Computed values

HfV3O8 [Pmmm], Bi substituting for V (site 1 of 3), 1 in 9; optPBE-vdW (remark: doubtful: it includes the strain energy of another functional's geometry); substitution energy E$_{sub}$: 3.94 eV
IrScY [No. 62]; GGA-PBEsol; DOS within ~0.4 eV of E$_{F}$: 0.963 states/eV per atom
Ga2SnBi2 [I4/mmm]; r²SCAN; frequency of the lowest Γ-point optical mode (negative values denote imaginary frequencies): 39.92 cm-1
BiCuSr(11$\bar{2}$0) surface [No. 194], 6.9 Å slab; HSE12; E$_{vac}$ − E$_{CBM}$: 3.44 eV
In$_{4}$AuPd$_{5}$ [No. 123], substitutional Cu on the Au site, 1 in every 4 substituted; r²SCAN; substitution energy E$_{sub}$: 0.24 eV
Y6Sc6ON11 [C2], middle pair; mBEEF (remark: doubtful: it includes the strain energy of another functional's geometry); energy change ΔE on forming the pair from isolated defects: 0.315 eV
W$_{3}$Nb$_{5}$(110) surface [No. 123], 6.8 Å slab; rev-vdW-DF2 (remark: doubtful: it includes the strain energy of another functional's geometry); surface energy per unit area: 2.86 J m-2
Co$_{4}$Fe$_{3}$Cr [No. 42]; r²SCAN (remark: doubtful: it includes the strain energy of another functional's geometry); E$_{f}$: 0.22 eV atom⁻¹
HfBi$_{2}$FeO$_{6}$(010) surface [No. 14], 12.0 Å slab; TM; magnetic moment: 0.40 μ_B/atom
copper(II) aluminate spinel, substitutional Ag on the Cu site, 1 in every 4 substituted; PBEsol+DMFT; largest long-lived d-shell local moment in the paramagnetic state: 0.948 μB; maximum equal-time d-shell moment: 0.977 μB
ScTi3 [Pmmn], (001) surface, 15.7 Å film; r²SCAN; work function φ: 3.41 eV
RhGaSb [F-43m], neutral Ga-on-Sb antisite, 24-atom cell; OFR2; DOS within ~0.4 eV of E$_{F}$: 0.459 states/eV per atom
K2TiBrCl5 [I4mm]; HSE; E$_{f}$: -1.87 eV atom⁻¹
ordered ZnSn$_{0.5}$Si$_{0.5}$P$_{2}$ [No. 5]; PET-OMAD-S (machine-learned potential); energy relative to the composition-weighted average of ZnSnP$_{2}$ and ZnSiP$_{2}$ in their I$\bar{4}$2d forms: 8.131 meV/atom
Sn$_{3}$AuPt$_{4}$La$_{2}$ [No. 115], neutral vacancy on the Sn sublattice (5-fold site), supercell size: 30 atoms, reference: pure elements; HSE (remark: doubtful: it includes the strain energy of another functional's geometry); energy of formation: 2.25 eV
ZrAu [P4/nmm], (110) surface, 12.4 Å film; r2SCAN+SOC; DOS within ~0.2 eV of E$_{F}$: 0.661 states/eV per atom
In$_{2}$Pt [No. 225], substitutional Si on the In site, 1 in every 16 substituted; SG4; substitution energy E$_{sub}$: 0.20 eV
Nb$_{2}$HfB$_{4}$(100) surface [No. 71], 7.9 Å slab; LDA; work function φ: 4.31 eV
WTiHfGe$_{6}$ [No. 3], neutral vacancy on the Ge sublattice (next to 5 Ge, 1 Hf, 1 Ti and 3 W), supercell size: 36 atoms, reference: pure elements; GGA-PBEsol; energy of formation: 1.71 eV
SnPd$_{4}$Ag [No. 216]; r²SCAN; mass density: 10.47 g/cm³; mean nearest-neighbour (NN) spacing: 2.786 Å; unit-cell parameter a: 7.452 Å; average bond length from Pd to its 6 closest atoms: 2.635 Å
Sr4Sn2Sb3P [Cm]; GGA-PBEsol; energy relative to the composition-weighted average of Sr$_{2}$SnSb$_{2}$ and Sr$_{2}$SnP$_{2}$ in their Cmc21 forms: 25.60 meV/atom
BiPdMg$_{2}$ [No. 123], substitutional Zn on the Mg site, 1 in every 16 substituted; GGA-PBEsol; substitution energy E$_{sub}$: 0.55 eV
TlFe$_{2}$S$_{2}$(100) surface [No. 139], 5.4 Å slab; PBEsol+DMFT; largest long-lived d-shell local moment in the paramagnetic state: 1.582 μB; maximum equal-time d-shell moment: 2.234 μB; quasiparticle mass enhancement factor m*/m$_{b}$: 3.106
La$_{2}$S$_{2}$Po [No. 164], substitutional Bi on the Po site, doped with 16.7% bismuth; SOGGA (remark: doubtful: the moment doesn't fit the electron count, so bands are partly filled on this k-mesh); M$_{tot}$ per cell: 0.540 μB; largest local spin magnetic moment μ$_{spin}$: 0.135 μB